Calculated properties

polar orthorhombic (Pca21) Hf0.5Zr0.5O2, (001) film at -1% biaxial strain, one quasi-random Hf16Zr16O64 cell, uniform polarization reversal with the polar and spacer layers swapping roles
functional: r2SCAN+rVV10
remark: this method missed its lab check; real films switch at far lower fields
intrinsic coercive field from the path's steepest slope (forward): 15.5 MV/cm
intrinsic coercive field from the path's steepest slope (backward): 15.5 MV/cm

α-quartz SiO2 (P3221), Al on Si's site next to As on Si's site, charge +1, spin 1/2, about C1 symmetry, nucleus: Si with 4 O at 1.59 to 1.68 Å, 1.68 Å from the atom with the most spin
functional: DD-PBE0 on HSE06 geometries
remark: HSE06, which gave the structure, may spread the hole too far; the isotropic part lacks core polarization
isotropic ²⁹Si hyperfine coupling a: 33.2 MHz
axial ²⁹Si hyperfine coupling b (A∥ = a + 2b): -0.83 MHz

cluster of 3 Ru atoms on TiN(111) where the next N layer is replaced in full by O, lowest form found, unreacted with the surface
functional: RPBE
remark: the same calculation in r2SCAN+rVV10 missed its lab check; an idealized termination
binding energy per atom against isolated adatoms (positive if bound): 0.75 eV
energy per atom relative to the bulk metal: 3.12 eV
binding energy per atom against free atoms (positive if bound): 2.86 eV

amorphous Si3N4 with 4.3 NH2 and 4.3 NH per 100 Å² of surface, reaction N-H* + HfCp(OMe)3 → N-Hf(C5H5)(OMe)2* + MeOH (HfCp(OMe)3 = (cyclopentadienyl)trimethoxohafnium), 1.16 nm² cell, gas at 10 Pa
functional: transition-state theory on optB88-vdW//r2SCAN+rVV10
remark: r2SCAN+rVV10 missed its lab check on sticking probabilities; its edge-sharing tetrahedra may be unusually reactive; one patch of a glass that a learned potential made; the slab has a lower form
log10 of the net rate per site in s⁻¹, ignoring competing reactions (150 °C): 0.9
log10 of the net rate per site in s⁻¹, ignoring competing reactions (250 °C): 0.3
log10 of the net rate per site in s⁻¹, ignoring competing reactions (350 °C): -0.5
log10 of the net rate per site in s⁻¹, ignoring competing reactions (450 °C): -1.1

(111) face of silicon with Cl at a coverage of 5.2 nm⁻² substituting for H in an original termination of one H per outermost atom, recoil ejection of SiCl from the surface, kick along the outward normal to the group SiCl as a whole, which has 3 Si-Si bonds to the surface and whose Si lies 2.07 Å below the highest atom, 1.15 nm² cell at 0 K, one trajectory after a recoil of 8.998 eV
functional: r2SCAN molecular dynamics
gain in potential energy (at 129.84 fs): 7.05 eV

ZnO:Sb (P6₃mc) with [Sb] = 8.8×10²⁰ cm⁻³ (2.08% of Zn sites), periodic array of neutral dopants, at the undoped r2SCAN lattice, site symmetry 3m
functional: r²SCAN
remark: not checked against measurements; another form is close in energy, and other methods may prefer it
mean nearest-neighbor distance of Sb: 2.170 Å
shortest nearest-neighbor distance of Sb: 2.029 Å
longest nearest-neighbor distance of Sb: 2.594 Å
displacement of Sb from the lattice site: 0.16 Å
mean nearest-neighbor distance of the replaced atom in the undoped host: 1.973 Å
mean linear lattice strain if the cell were freed: 0.366 %

pristine W(110), reaction nPrCOOH → C4H7O* + O* + H* (in which further bonds part too; nPrCOOH = butanoic acid), 1.13 nm² cell
functional: rev-vdW-DF2//r2SCAN+rVV10
remark: r2SCAN+rVV10 missed its lab check on barriers; the adsorbed molecule has a nearly broken bond
activation barrier (from the adsorbed state): 0.60 eV

silver at the coincidence-lattice interface of copper (111) with the nitrogen-terminated (111) face of TiN, substituting on the most open Cu site, one solute atom per 0.66 nm², matched at 4:3 surface cells, rotated by 30°, TiN strained by -2.4% and -2.4%
functional: r²SCAN
remark: not checked against measurements; an idealized interface, with no sites tried inside the TiN
segregation energy from a substitutional site in bulk Cu (negative if bound): -0.01 eV